Q: What does r²SCAN+rVV10 give for a surface Al atom (bonded to 9 Al, and to N of the adsorbate; 0.1 Å above the adsorbate-free surface's top heavy atom; one of 3 alike) beside adsorbed atomic N on uncovered (111) face of aluminum (surface coverage 0.91 nm⁻²)?
A: The minimum Al–Al bond length is 2.79 angstrom, the longest Al–Al bond length is 2.94 angstrom and the bond length between surface Al and adsorbate N is 1.83 angstrom.